Computed values

Crystal & Symmetry & System & Theory & Remark & Result \\
\hline
CdMgSSe & R3m & - & MS2 & - & hole mass (harmonic mean over directions) 0.460 m_e \\
NaCl-type ZrB & Fm-3m & on the lattice of ZrC & DFT (PBEsol) & - & density of states within about 0.2 eV of the Fermi level 0.515 states/eV per atom; mean Fermi velocity 6.934 10⁵ m/s \\
LaPdPb2 & P4/mmm & - & optB88-vdW & doubtful: the cell and its end members may not have kept one structure & energy of mixing from LaPb3 and LaPd3 in the Pm-3m structure 152.0 meV/atom \\
SnGe & P-3m1 & - & PET-OMat-S (machine-learned potential) & - & volume 30 Å³ per atom \\
CaAuAs & F-43m & - & DFT-LDA & without LO-TO splitting & highest zone-center phonon 218 cm⁻¹ \\
GaInN2 & I-42d & - & DFT (PBEsol) & - & transverse speed of sound in a polycrystal 3.369 km/s; elastic Debye temperature 472.9 K \\
AlBP2 & P-4m2 & - & DFT (PBEsol) & - & lowest optical phonon at the zone centre (negative if imaginary) 178.4 cm⁻¹; mean lattice thermal conductivity at 300 K 88.42 W/(m K); lattice thermal conductivity across the c axis at 300 K 95.49 W/(m K); lattice thermal conductivity along the c axis at 300 K 74.28 W/(m K); mean lattice thermal conductivity at 300 K with a single isotope of each element 89.68 W/(m K) \\
TaCoNiAl & P4mm & - & DFT (PBEsol) & - & lowest optical phonon at the zone centre (negative if imaginary) 141.4 cm⁻¹; resistivity from phonons at 300 K (in the basal plane) 18.25 μΩ cm; resistivity from phonons at 300 K (along c) 24.54 μΩ cm; electron-phonon coupling constant λ 0.342; electrons' mean free path at 300 K 6.412 nm \\